DFT results

| compound | symmetry | method | remark | result |
|---|---|---|---|---|
| LiO3Br | R3m | PBE+D3 | - | direction-averaged hole mass m_h (harmonic mean) 1.347 m_e |
| Ti2CSn MAX phase | - | vdW-DF-C09 | doubtful: it includes the strain energy of another functional's geometry | formation energy per atom -0.9 eV atom⁻¹ |
| matlockite-type SrFCl | - | PET-OMAD-S+D3(BJ) (machine-learned potential) | - | orientation-averaged phonon thermal conductivity at room temperature 3.793 W m-1 K-1; κ_ph(300 K) perpendicular to the c axis 4.398 W m-1 K-1; lattice thermal conductivity κ_L along c at room temperature 2.582 W m-1 K-1; average κ_L at room temperature (isotopically pure) 3.824 W m-1 K-1 |
| TiMoGe | P3m1 | r2SCAN meta-GGA | - | elastic tensor component C44 44.88 GPa; polarization-averaged intraband plasma energy 3.208 eV; basal-plane Drude plasma energy ħω_p 3.073 eV; bare c-axis plasma frequency ω_p,c 3.463 eV; ρ_0λ averaged over transport directions 18.76 10⁻¹⁶ Ω m²; resistivity–mean free path product in the basal plane 17.77 10⁻¹⁶ Ω m² |